Calculated properties

C17H13F5N2O2 (space group P-1) by r2SCAN+rVV10 -> mean Bader basin volume (C) 8.7 Å³, mean Bader basin volume (H) 5.6 Å³, mean Bader basin volume (O) 17.3 Å³, mean Bader basin volume (N) 13.6 Å³, mean Bader basin volume (F) 14.9 Å³
Ca2ZnRhO5 (space group Cmc21) by r2SCAN -> mean Bader basin volume (Ca) 11.2 Å³, mean Bader basin volume (Zn) 9.5 Å³, mean Bader basin volume (Rh) 11.3 Å³, mean Bader basin volume (O) 12.1 Å³
Ba2AuGa7 (space group P4mm) by r2SCAN -> mean Bader basin volume (Ba) 25.9 Å³, mean Bader basin volume (Au) 27.3 Å³, mean Bader basin volume (Ga) 20.8 Å³
Mn5Rh6In (space group Immm) by r2SCAN -> mean Bader basin volume (Mn) 10.6 Å³, mean Bader basin volume (Rh) 17.7 Å³, mean Bader basin volume (In) 14.3 Å³